Computed values

Formula & Functional & Remark & ρ [g cm⁻³] & E-modulus [GPa] & Mean cation coordination number & Average bond length [angstrom] & E_form [eV atom⁻¹] \\
\hline
glassy Zn0.55In0.45O1.23 & r2SCAN+rVV10 & a learned potential made the glass & 6.195 & 97.4 & 4.77 & 2.073 & -1.64 \\
glassy Si0.35Al0.31B0.2P0.14O1.815 & r2SCAN+rVV10 & a learned potential made the glass & 2.307 & 61.2 & 3.85 & 1.615 & -2.84 \\